DFT results

Compound	System	Theory	Remark	Result
reaction Rh(EtCp)(cod)* + O* → Rh(cyclo[CH2CH2CHCHCH2CHCHCH])(EtCp)* + OH* on Rh(211)	cod: 1,5-cyclooctadiene	optB88-vdW//rev-vdW-DF2	this method puts whole depositions too far uphill	surface reaction energy ΔE, each adsorbate in its own cell -1.16 eV
amorphous SiO2 surface bearing 4.1 Si-CH3 groups per square nanometer	etch step (*O)3Si(CH3) + HF(g) + HF(g) → (*O)3SiF + CH4(g) + HF(g) (HF replacing CH3, with a second HF as the proton's relay), at the Si atom initially coordinated to three O at 1.61, 1.64 and 1.66 Å and one C at 1.84 Å, breaking the 1.84 Å bond, 1.45 nm² supercell	rev-vdW-DF2//r2SCAN+rVV10	not checked against measurements; may include the release of crowding strain; one patch of a glass that a learned potential made; one site of one small amorphous model	E_rxn (non-interacting products minus non-interacting reactants) -1.55 eV; ΔE (separated reactants → adsorbed products) -2.04 eV; energy required to desorb both gaseous products 0.48 eV